Calculated properties

According to PBEsol, ScSi2V (Pmc2_1) has a formation enthalpy of -0.6 eV/atom.